Compound & System & Theory & Remark & Result \\
\hline
a-InGaZnO4 at a low density of 5.53 g/cm³ & In atom (bonded to 5 O; to 4 O without the defect; 3.88 Å from the defect) at interstitial H (charge -1; as a hydroxyl; nearest metals Zn at 2.3 Å, In at 2.6 Å, Zn at 2.9 Å, In at 2.9 Å and Ga at 2.9 Å) & DFT-r2SCAN & not checked against measurements; a learned potential made the glass; metals trap two of the electrons, and in HSE06 such forms are almost never as stable as charge +1; without the cell's charged background, about 0.2 eV higher per unit of positive charge; with the core hole its sign may differ & initial-state In 1s binding-energy shift (relative to its element's mean in the defect-free film) -0.11 eV; initial-state In 1s binding-energy shift (relative to the same atom without the defect) -0.28 eV \\
amorphous 10:1:1 indium-gallium-zinc oxide & In atom (with a share of the trapped electrons; neighbours O at 2.21, 2.22, 2.22 and 2.29 Å; nearest metal Zn at 3.04 Å; 1.96 Å from the defect) at an O vacancy (charge 0; the missing O was bonded to 3 In; nearest metals In at 2.0 Å, In at 2.1 Å, In at 2.3 Å, In at 2.9 Å and Zn at 3.2 Å) & DFT-r2SCAN & not checked against measurements; a learned potential made the glass; it may ionize in a larger cell; with the core hole its sign may differ & initial-state In 1s binding-energy shift (relative to its element's mean in the defect-free film) 0.70 eV; initial-state In 1s binding-energy shift (relative to the same atom without the defect) 0.32 eV \\
amorphous-phase In2O3 & In atom (with a share of the trapped electrons; neighbours O at 2.07, 2.12, 2.17 and 2.50 Å; nearest metal In at 2.89 Å; 1.9 Å from the defect) at an O vacancy holding one H (charge -1; as H on metal; the missing O was bonded to 3 In; nearest metals In at 1.4 Å, In at 1.9 Å, In at 2.3 Å, In at 3.1 Å and In at 3.8 Å) & DFT-r2SCAN & not checked against measurements; a learned potential made the glass; metals trap two of the electrons, and in HSE06 such forms are almost never as stable as charge +1; without the cell's charged background, about 0.2 eV higher per unit of positive charge; with the core hole its sign may differ & initial-state In 1s binding-energy shift (relative to its element's mean in the defect-free film) 0.17 eV; initial-state In 1s binding-energy shift (relative to the same atom without the defect) 0.40 eV \\
amorphous 1:1:2 indium-gallium-zinc oxide & In atom (neighbours O at 2.08, 2.11, 2.13, 2.17, 2.21 and 2.27 Å; nearest metal Ga at 2.89 Å), defect-free, quenched sample 1 & DFT-r2SCAN & not checked against measurements; a learned potential made the glass & initial-state In 1s binding-energy shift (relative to its element's mean in the defect-free film) -0.66 eV \\
amorphous oxide of In and Zn in the atomic ratio 1:3 & In atom (with a share of the trapped electrons; neighbours O at 2.07, 2.12, 2.15 and 2.21 Å; nearest metal Zn at 2.84 Å; 2.03 Å from the defect) at an O vacancy (charge 0; the missing O was bonded to 2 In and 2 Zn; nearest metals Zn at 1.6 Å, In at 2.0 Å, Zn at 2.2 Å, In at 2.6 Å and Zn at 2.7 Å) & DFT-r2SCAN & not checked against measurements; a learned potential made the glass; it may ionize in a larger cell; with the core hole its sign may differ & initial-state In 1s binding-energy shift (relative to its element's mean in the defect-free film) 0.17 eV; initial-state In 1s binding-energy shift (relative to the same atom without the defect) 0.30 eV \\
amorphous 3:1:1 indium-gallium-zinc oxide & In atom (neighbours O at 2.08, 2.11, 2.21, 2.22 and 2.32 Å; nearest metal Zn at 3.19 Å; 2.2 Å from the defect) at an O vacancy (charge +2; the missing O was bonded to 3 In; nearest metals In at 2.2 Å, In at 2.2 Å, In at 2.7 Å, In at 3.4 Å and In at 3.6 Å) & DFT-r2SCAN & not checked against measurements; a learned potential made the glass; includes a lasting rearrangement of the glass; without the cell's charged background, about 0.2 eV higher per unit of positive charge; with the core hole its sign may differ & initial-state In 1s binding-energy shift (relative to its element's mean in the defect-free film) 0.44 eV; initial-state In 1s binding-energy shift (relative to the same atom without the defect) 0.36 eV \\
amorphous In-Zn oxide (In:Zn = 1:1) & In atom (bonded to 5 O and 1 H; to 6 O without the defect; 1.98 Å from the defect) at an O vacancy holding two H (charge 0; as two H on metals; the missing O was bonded to 4 In; nearest metals In at 2.1 Å, In at 2.1 Å, In at 2.3 Å, In at 2.5 Å and In at 3.5 Å) & DFT-r2SCAN & not checked against measurements; a learned potential made the glass; includes a lasting rearrangement of the glass; with the core hole its sign may differ & initial-state In 1s binding-energy shift (relative to its element's mean in the defect-free film) 0.37 eV; initial-state In 1s binding-energy shift (relative to the same atom without the defect) 0.34 eV \\
amorphous 4:1:1 indium-gallium-zinc oxide & In atom (bonded to 6 O; to 5 O without the defect; 3.63 Å from the defect) at interstitial H (charge -1; as H on metal; nearest metals In at 1.8 Å, In at 2.5 Å, In at 2.9 Å, Zn at 3.3 Å and Zn at 3.5 Å) & DFT-r2SCAN & not checked against measurements; a learned potential made the glass; usually not the lowest form at this charge; includes a lasting rearrangement of the glass; without the cell's charged background, about 0.2 eV higher per unit of positive charge; with the core hole its sign may differ & initial-state In 1s binding-energy shift (relative to its element's mean in the defect-free film) 0.06 eV; initial-state In 1s binding-energy shift (relative to the same atom without the defect) -0.57 eV \\